Calculated properties

- YOs2P2 (I4/mmm): optB88-vdW formation enthalpy -0.73 eV per atom
- rhombohedral Sc2In2AlN5 (R-3m, no. 166): optB88-vdW formation enthalpy -1.24 eV per atom
- monoclinic ordered In0.5Ga0.5Sb (Cm, no. 8): GGA-PBEsol formation enthalpy -0.07 eV per atom
- rhombohedral AlTe (R3m, no. 160): LDA formation enthalpy -0.33 eV per atom
- Ga4AlP4As (I-4m2): MACE-MPA-0 (machine-learned potential) formation enthalpy -0.45 eV per atom
- hexagonal W2RuN (P-6m2, no. 187): r²SCAN formation enthalpy -0.10 eV per atom
- rhombohedral SrCaBiBr (R3m, no. 160): PET-MAD-S 1.6+D3(BJ) (machine-learned potential) formation enthalpy -1.62 eV per atom
- Ag5InSb (P4/mmm): r²SCAN formation enthalpy 0.05 eV per atom